Calculated properties

rev-vdW-DF2 run on solid Ru(C5Me5)2, molecular crystal, space group Cmce, 2 formula units per primitive cell, hypothetical packing copied from the Fe analogue (remark: this method missed its lab check on differences between like compounds; this functional's sublimation energies depend on the pseudopotentials) finished: vibrationless sublimation energy Δ_subE at 0 K = 109.3 kJ mol⁻¹, molar enthalpy of sublimation at T = 298 K = 104.6 kJ mol⁻¹, static sublimation energy without molecular relaxation = 114.9 kJ mol⁻¹, energy change on relaxing an isolated molecule from its crystal geometry = -5.5 kJ mol⁻¹
a collision-limit estimate on PBE0-D3(BJ) run on the gas-phase reaction [ZnMeF]2 → 2 ZnMeF (remark: not checked against measurements) finished: log10(k∞,max/s⁻¹) at 200 °C = 4.3, log10(k∞,max/s⁻¹) at 300 °C = 6.4, log10(k∞,max/s⁻¹) at 400 °C = 7.9
HISS run on O-site Cl in amorphous Ga-Zn mixed oxide ([Ga]:[Zn] = 5:1), at an O site originally bonded to Ga at 1.90 Å, Ga at 1.92 Å, Zn at 2.01 Å, Zn at 2.12 Å (remark: a learned potential made the glass; not checked against measurements; one site in one model) finished: V_O filling energy per ½Cl2 (charge 0 vacant, +1 occupied, εF at the CBM, negative if energy is released) = -0.23 eV, V_O filling energy per ½Cl2 (charge +2 vacant, +1 occupied, εF at the CBM, negative if energy is released) = -2.81 eV
a collision-limit estimate on ωB97M-V//PBE0-D3(BJ) with Lindemann falloff run on gas-phase reaction Ru(EtCp)2 → Ru(EtCp) + EtCp (remark: not checked against measurements; unsure, as CCSD(T) disagrees) finished: log₁₀ kub (s⁻¹), upper bound at T = 300 °C and p(N2) = 100 Pa = -30.4